Simulation summary

[r²SCAN + spin-orbit coupling] B4 magnesium selenide, electron carriers: Seebeck coefficient α for a doping density of 1e+18/cm³ at 900 K = -443 μV/K, Seebeck coefficient α for a doping density of 1e+19/cm³ at 900 K = -250 μV/K, Seebeck coefficient α for a doping density of 1e+20/cm³ at 900 K = -93 μV/K
[DFT (r2SCAN)] SrAl₂GeO₆ (C2/c, No. 15), evaluated at temperature T = 300 K: third- to second-order force ratio F3/F2 in percent at classical thermal displacements = 15, percent 4-phonon contribution to τ⁻¹ of heat-carrying phonons = 13, percentage contribution of tunneling to thermal conductivity = 18